{"compound": "AlMo6Pt", "space_group": "Pm-3", "method": "EAM (force field)", "atomic volume [Å³/atom]": 16.2}
{"compound": "As2CdMg2", "space_group": "P-4m2", "method": "PW91", "density of electronic states g(E) within roughly 0.4 eV on either side of the Fermi level [states/eV per atom]": 0.162}
{"compound": "Na4CaCS", "space_group": "P-6m2", "method": "DFT (PBEsol)", "a-axis lattice constant [Å]": 4.492, "c-axis length [Å]": 8.615}
{"compound": "SnHf3O8", "space_group": "P3m1", "method": "MACE-MPA-0+D3(BJ) (machine-learned potential)", "atomic volume [Å³/atom]": 30.2}
{"compound": "BiGeInTe4", "system": "free-standing 2D crystal, at an in-plane biaxial strain of +1%", "method": "r²SCAN+rVV10", "computed largest energy gap near the Fermi level [eV]": 0.641, "computed energy gap between occupied and unoccupied states [eV]": 0.641}
{"compound": "Ti3CN2", "space_group": "Immm", "system": "(010) surface, 8.5 Å film", "method": "optB88-vdW", "density of electronic states g(E) within roughly 0.2 eV on either side of the Fermi level [states/eV per atom]": 0.316}
{"compound": "anti-ReO3 Cu3N", "system": "V_Cu^{×}, 32-atom host supercell", "method": "r²SCAN+rVV10", "computed energy gap between occupied and unoccupied states [eV]": 0.000}
{"compound": "(11-20) 2H-CSi surface", "system": "H-capped slab of thickness 9.2 Å", "method": "BLYP+D3", "remark": "doubtful: it includes the strain energy of another functional's geometry", "surface energy referenced to the bulk and molecular H2 [J m⁻²]": -0.019}
{"compound": "C5Si4Sn", "space_group": "Cm", "system": "B_C (site 3 of 5), 1 out of 15", "method": "PBE0", "computed largest energy gap near the Fermi level [eV]": 0.730, "computed energy gap between occupied and unoccupied states [eV]": 0.000}
{"compound": "WMoSi4", "space_group": "Cmmm", "method": "DFT-LDA", "density of electronic states g(E) within roughly 0.4 eV on either side of the Fermi level [states/eV per atom]": 0.122}
{"compound": "(110) CoSiV surface", "space_group": "F-43m", "system": "d_slab = 11.5 Å", "method": "DFT-LDA", "remark": "doubtful: it includes the strain energy of another functional's geometry", "γ_surf [J m⁻²]": 3.16}
{"compound": "(100) CNb2Te surface", "space_group": "Imm2", "system": "d_slab = 6.4 Å", "method": "DFT (PBE)", "density of electronic states g(E) within roughly 0.2 eV on either side of the Fermi level [states/eV per atom]": 0.540}